DFT results

formula & symmetry & method & formation energy from the elements [eV per atom] \\
\hline
MgAl2HfO6 & R32 & DFT (r2SCAN) & -3.24 \\